Simulation summary

La$_{3}$Ag$_{2}$Ga$_{3}$ [Cmcm] | r2SCAN | colour parameter L*: 79 | CIE 1976 a* coordinate: -2 | b* (CIELAB color): 4 | metric chroma C*$_{ab}$: 5
Sr$_{4}$InGa$_{2}$ [R$\bar{3}$m] | r2SCAN | plasma energy: 1.81 eV | RMS Fermi velocity: 3.11 ×10⁵ m/s | ρλ: 53.0 ×10⁻¹⁶ Ω m² | lowest Drude plasma frequency: 1.80 eV | ħω_p (max): 1.82 eV | resistivity × MFP along the best axis: 52.6 ×10⁻¹⁶ Ω m²
CaUTaO$_{6}$ [P$\bar{3}$1c] | r2SCAN+U | cell volume per atom: 14.3 Å³ per atom
La2Ru5Si4 [Fmmm] | r2SCAN | heat of formation: -0.82 eV/atom
Li4HfRuO6 [C2, No. 5] | r2SCAN | electron effective mass for density of states calculations: 4.6 m0 | N$_{C}$ (300 K): 2.5e+20 per cm³ | splitting between the lowest CB and the next like-spin CB: 0.12 eV | hole effective mass m$_{h}$*: 5.8 m0 | DOS effective mass m*$_{DOS}$ (holes): 7.5 m0 | valence band effective density of states N$_{v}$ at 300 K: 5.2e+20 per cm³
CsNa2TaO4 [I-42m] | r2SCAN | heat of formation: -2.43 eV/atom
Ag$_{3}$Zn [Pmmn] | r2SCAN | ⟨V$_{Bader}$⟩(Ag): 17.4 Å3 | ⟨V$_{Bader}$⟩(Zn): 13.7 Å3
NaPbInTe$_{3}$ [P2$_{1}$/m] | r2SCAN+rVV10 | theoretical minimum direct band gap: 0.74 eV | theoretical band gap including spin-orbit coupling: 0.40 eV
AcH(CN$_{2}$) [Cmcm] | r2SCAN | electron band mass: 0.88 m0
C$_{32}$H$_{24}$Br$_{4}$N$_{8}$O$_{10}$Zn [P$\bar{1}$] | r2SCAN + spin-orbit coupling | energy separation of the spin-split valence bands: 0.00 meV | VB spin-splitting coefficient α: 0.00 eV Å | CB spin splitting: 0.00 meV | spin-splitting coefficient α$_{CB}$: 0.00 eV Å
YAgOSe [P4/nmm] | r2SCAN | occupation n_4d per Ag atom: 9.8 | centroid of the occupied Ag 4d PDOS (E$_{VBM}$ = 0): -3.81 eV | occupation n_4d per Y atom: 1.3 | centroid of the occupied Y 4d PDOS (E$_{VBM}$ = 0): -3.60 eV | occupation n_2p per O atom: 4.9 | centroid of the occupied O 2p PDOS (E$_{VBM}$ = 0): -3.41 eV
BaAsSe$_{2}$F [P$\bar{1}$] | r2SCAN + spin-orbit coupling | energy separation of the spin-split valence bands: 0.00 meV | VB spin-splitting coefficient α: 0.00 eV Å | CB spin splitting: 0.00 meV | spin-splitting coefficient α$_{CB}$: 0.00 eV Å
NaLaUS$_{4}$ [Imma] | r2SCAN+rVV10 | electric field gradient V$_{zz}$ at Na: 0.079 ×10²¹ V/m² | EFG asymmetry parameter η at the Na site: 0.83 | size of the Na NMR quadrupolar coupling C$_{Q}$: 0.198 MHz | highest zero-field quadrupole resonance frequency of the Na nuclei: 0.110 MHz | electric field gradient V$_{zz}$ at La: -8.91 ×10²¹ V/m² | EFG asymmetry parameter η at the La site: 0.64
ZnMo$_{2}$O$_{4}$ [Fd$\bar{3}$m] | r2SCAN+U | largest sphere-integrated spin magnetic moment: 1.74 μB | altermagnetic stabilisation energy, min E$_{other}$ − min E$_{AM}$: -4.3 meV per magnetic atom
Sr$_{3}$Mg$_{2}$Cu$_{2}$Sb$_{4}$ [P$\bar{3}$m1] | HSE06 | theoretical minimum direct band gap: 1.57 eV | theoretical band gap including spin-orbit coupling: 0.59 eV | theoretical lowest direct bandgap including spin-orbit interaction: 1.39 eV
TiPd$_{5}$Cu$_{4}$ [P4/mmm] | r2SCAN | mean imaginary part of the interband dielectric function from 800 to 2500 nm: 47
K$_{2}$PdS$_{2}$ [Immm] | r2SCAN | slope of E$_{g}$ versus pressure: 23.2 meV/GPa | theoretical dE_g/d ln V: -0.85 eV | theoretical volume deformation potential of the minimum direct band gap: -1.07 eV | B: 36.4 GPa
InGa$_{2}$Ge$_{2}$ [I4/mmm] | r2SCAN | volume-normalized absorption cross section of a small nanosphere in water (400–700 nm): 6.5 μm²/μm³ | volume-normalized absorption cross section of a small nanosphere in water (700–1350 nm): 2.1 μm²/μm³
Sr$_{4}$Cu$_{3}$Ga [Pmm2] | r2SCAN | occupation n_3d per Cu atom: 9.9 | normalized first moment of the occupied Cu 3d projected density of states about E$_{F}$: -2.94 eV | occupation n_4s per Ga atom: 1.7 | normalized first moment of the occupied Ga 4s projected density of states about E$_{F}$: -6.03 eV | occupation n_4p per Ga atom: 3.2 | normalized first moment of the occupied Ga 4p projected density of states about E$_{F}$: -1.55 eV
4H-PbI2 [P63mc] | r2SCAN+rVV10 | electron mass m* in the basal (ab) plane: 0.27 m0 | m$_{e}$*[001]: 2.0 m0
Pd3CuS [P21] | r2SCAN | imaginary part of the interband dielectric function at 0.5 eV: 57 | imaginary part of the interband dielectric function at 0.75 eV: 55 | imaginary part of the interband dielectric function at 1 eV: 47 | imaginary part of the interband dielectric function at 1.25 eV: 35 | imaginary part of the interband dielectric function at 1.5 eV: 28 | imaginary part of the interband dielectric function at 2 eV: 20
La$_{2}$Cu$_{5}$Al$_{12}$ [R$\bar{3}$m] | r2SCAN | resistivity–mean free path product along the worst axis: 21.1 ×10⁻¹⁶ Ω m²
MgInGaSn [F$\bar{4}$3m] | r2SCAN | density of states at the Fermi level: 0.28 per eV per atom
TlTa(AsO$_{4}$)$_{2}$ [P$\bar{3}$m1] | r2SCAN | energy separation ΔE to the next valence band: 0.16 eV